Computed values

compound & symmetry & system & method & result \\
\hline
NbTa$_8$ & I4/mmm, No. 139 & - & DFT (r2SCAN) & unit cell dimension a 9.915 Å; c lattice constant 3.306 Å \\
Mg2Sc3Pt3 & P63/mcm & Pd substituting for Pt, 1 in 12 & DFT (r2SCAN) & unit cell dimension a 7.999 Å; c lattice constant 5.472 Å; avg. dopant–NN distance (9 neighbors) 2.836 Å; volume change per atom 0.034 % \\
TiS3 & P21/m & Re substituting for Ti, 1 in 8 & r2SCAN+D3(BJ) & unit cell dimension a 4.951 Å; b 3.361 Å; c lattice constant 8.866 Å; avg. dopant–NN distance (8 neighbors) 2.470 Å \\
Zn$_2$CdTe$_3$ & Cm, No. 8 & boron replacing zinc, 1 in 10 & DFT (r2SCAN) & unit cell dimension a 7.611 Å; b 13.23 Å; c lattice constant 4.373 Å; avg. dopant–NN distance (4 neighbors) 2.396 Å; volume change per atom -1.803 % \\
Al$_3$Au$_7$La$_2$ & P2/m, No. 10 & - & DFT (r2SCAN) & unit cell dimension a 5.805 Å; b 4.473 Å; c lattice constant 9.332 Å \\
Bi$_2$AgS$_3$F & P2$_1$/m, No. 11 & - & DFT (r2SCAN) & unit cell dimension a 7.366 Å; b 3.957 Å; c lattice constant 10.92 Å \\
CrLiK$_2$F$_6$ & Fm$\bar{3}$m, No. 225 & barium replacing potassium, 1 in 8 & DFT (r2SCAN) & unit cell dimension a 7.983 Å; avg. dopant–NN distance (12 neighbors) 2.780 Å; volume change per atom 2.197 % \\
Ga$_2$Rh$_2$Ge & P$\bar{3}$m1, No. 164 & lead replacing gallium, 1 in 12 & DFT (r2SCAN) & unit cell dimension a 4.178 Å; c lattice constant 5.269 Å; avg. dopant–NN distance (11 neighbors) 2.964 Å; volume change per atom 2.776 % \\